Relaxed structures from a DFT study of Ru on Al's site in InAl7N8 (Cm)

They can include metastable forms and reference structures, such as a clean host or a free molecule. Learned potentials proposed many of the starting structures, and made any amorphous part.

A periodic cell (Al27In4N32Ru, charge -1, net moment 2 μB), relaxed in DD-RSH-CAM with forces of up to 0.12 eV/Å left:
64
Lattice="-5.0701 6.3149 5.4776 5.0701 6.3149 -5.4776 -5.1002 6.3149 -5.4806" pbc="T T T"
Al -0.033 11.039 -8.198
N -0.734 9.474 -7.439
Al -2.636 9.507 -7.321
Al -2.526 12.632 -7.293
N -0.615 12.619 -7.282
Al -2.641 15.797 -7.297
N -3.267 9.708 -5.584
Al -0.039 6.285 -5.453
N 1.937 6.319 -5.466
In -0.049 9.431 -5.466
N 2.091 9.458 -5.482
In -5.083 12.622 -5.468
N -2.983 12.673 -5.465
Al -0.034 12.618 -5.434
Al -5.118 15.791 -5.429
N -3.174 15.759 -5.441
N -0.589 7.72 -4.451
Ru -2.657 7.85 -4.477
Al 2.553 7.894 -4.524
N -5.695 8.008 -4.463
N -5.785 10.947 -4.463
Al -2.561 11.075 -4.542
N -0.679 11.149 -4.472
Al -2.54 14.214 -4.521
N -5.76 14.317 -4.469
N -5.742 17.272 -4.465
N -3.187 4.73 -2.712
Al -0.016 4.759 -2.728
N 1.896 4.788 -2.74
Al -5.112 7.921 -2.674
Al -0.017 7.862 -2.712
N 1.912 7.88 -2.708
Al -5.107 11.026 -2.736
N -3.189 11.04 -2.713
Al -0.026 11.065 -2.732
Al -5.106 14.231 -2.729
N -3.191 14.232 -2.718
N -3.259 7.949 -2.42
N -0.721 12.631 -1.965
N -0.716 6.306 -1.935
N -5.83 9.491 -1.948
Al -7.575 12.605 -1.888
Al -2.517 3.162 -1.83
N -0.608 3.157 -1.838
Al -2.609 6.326 -1.792
Al -2.496 9.496 -1.777
N -0.574 9.475 -1.803
N -5.651 12.627 -1.845
Al -2.608 12.636 -1.835
N -8.035 12.436 -0.142
Al -0.024 3.197 0.012
In -5.05 9.457 -0.016
In -10.11 12.621 -0.027
N -3.156 6.294 0.064
N -2.951 9.509 0.056
Al -2.554 4.712 0.948
Al -7.601 11.025 0.945
N -5.731 7.781 1.007
Al -2.537 7.903 0.954
N -5.725 11.129 1.009
Al -2.518 11.079 0.962
N -3.191 4.73 2.729
Al -5.09 7.877 2.752
N -3.174 7.884 2.759

A periodic cell (Al27In4N32Ru, charge -1, net moment 4 μB), relaxed in DD-RSH-CAM with forces of up to 0.12 eV/Å left:
64
Lattice="-5.0701 6.3149 5.4776 5.0701 6.3149 -5.4776 -5.1002 6.3149 -5.4806" pbc="T T T"
Al -0.039 11.037 -8.201
N -0.747 9.476 -7.443
Al -2.647 9.505 -7.323
Al -2.526 12.628 -7.287
N -0.622 12.612 -7.282
Al -2.631 15.793 -7.292
N -3.287 9.696 -5.573
In -5.072 6.329 -5.484
In -0.026 9.464 -5.488
N 2.106 9.478 -5.489
In -5.09 12.626 -5.477
N -2.988 12.666 -5.46
Al -0.04 12.621 -5.435
Al -5.117 15.787 -5.429
N -3.172 15.758 -5.439
N -0.419 7.737 -4.464
Ru -2.576 7.916 -4.51
Al 2.506 7.894 -4.524
N -5.761 8.013 -4.462
N -5.781 10.957 -4.459
Al -2.565 11.076 -4.539
N -0.684 11.153 -4.469
Al -2.544 14.212 -4.521
N -5.757 14.315 -4.465
N -5.739 17.266 -4.466
N -3.195 4.725 -2.713
Al -0.028 4.763 -2.735
N 1.888 4.785 -2.741
Al -5.134 7.916 -2.691
Al 0.014 7.862 -2.708
N 1.928 7.876 -2.683
Al -5.107 11.027 -2.73
N -3.189 11.034 -2.713
Al -0.027 11.062 -2.727
Al -5.113 14.227 -2.721
N -3.194 14.226 -2.715
N -3.283 7.935 -2.453
N -0.712 12.63 -1.964
N -0.728 6.314 -1.944
N -5.825 9.492 -1.945
Al -7.585 12.6 -1.868
Al -2.514 3.16 -1.833
N -0.61 3.158 -1.844
Al -2.625 6.322 -1.794
Al -2.502 9.479 -1.784
N -0.576 9.468 -1.803
N -5.657 12.623 -1.832
Al -2.595 12.628 -1.838
N -8.069 12.444 -0.116
Al -0.059 3.189 0.02
In -5.055 9.463 -0.012
Al -5.06 12.599 0.021
N -3.106 12.605 0.003
N -3.161 6.298 0.062
N -2.953 9.492 0.05
Al -7.614 11.024 0.946
Al -2.546 4.72 0.953
N -5.733 7.783 1.006
Al -2.534 7.897 0.962
N -5.733 11.144 1
Al -2.511 11.061 0.96
N -3.191 4.726 2.734
Al -5.093 7.876 2.75
N -3.178 7.879 2.765

A periodic cell (Al27In4N32Ru, charge -2, atomic moments summing to 2.5 μB), relaxed in r2SCAN with forces of up to 0.22 eV/Å left:
64
Lattice="-5.0701 6.3149 5.4776 5.0701 6.3149 -5.4776 -5.1002 6.3149 -5.4806" pbc="T T T"
Al -0.037 11.041 -8.202
N -0.75 9.474 -7.466
Al -2.65 9.496 -7.321
Al -2.526 12.62 -7.282
N -0.625 12.607 -7.282
Al -2.636 15.796 -7.28
N -3.332 9.743 -5.618
In -5.027 6.377 -5.459
In -0.108 9.455 -5.474
N 2.062 9.478 -5.486
In -5.079 12.608 -5.471
Al -0.032 12.627 -5.443
N -2.976 12.652 -5.447
Al -5.108 15.798 -5.425
N -3.168 15.758 -5.423
N -0.302 7.695 -4.46
Al 2.434 7.884 -4.516
N -5.825 8.021 -4.456
Ru -2.499 8.031 -4.491
N -5.804 10.949 -4.453
Al -2.561 11.033 -4.531
N -0.678 11.182 -4.456
Al -2.544 14.207 -4.519
N -5.753 14.313 -4.473
N -5.728 17.281 -4.47
N 1.892 4.782 -2.755
N -3.196 4.716 -2.71
Al -0.021 4.752 -2.732
Al -5.136 7.916 -2.71
Al -0.007 7.868 -2.699
Al -5.108 11.026 -2.735
N -3.196 11.04 -2.708
Al -0.021 11.073 -2.715
Al -5.109 14.222 -2.727
N -3.192 14.225 -2.714
N 1.92 7.873 -2.648
N -3.316 7.915 -2.412
N -5.835 9.495 -1.951
N -0.708 12.641 -1.952
N -0.726 6.301 -1.939
Al -7.585 12.615 -1.852
Al -2.529 3.16 -1.819
N -0.625 3.15 -1.845
Al -2.623 6.322 -1.81
Al -2.49 9.456 -1.837
N -0.559 9.48 -1.791
N -5.657 12.623 -1.846
Al -2.588 12.624 -1.836
N -8.048 12.437 -0.114
Al -0.068 3.175 0.028
In -5.03 9.454 -0.03
N -2.927 9.495 0.027
Al -5.065 12.569 0.004
N -3.108 12.585 -0.012
N -3.158 6.295 0.058
Al -2.531 7.896 0.944
Al -2.497 11.063 0.948
Al -2.568 4.714 0.951
N -5.732 7.786 1.004
Al -7.605 11.04 0.952
N -5.725 11.121 1.003
N -3.19 4.73 2.739
Al -5.09 7.879 2.75
N -3.178 7.879 2.745
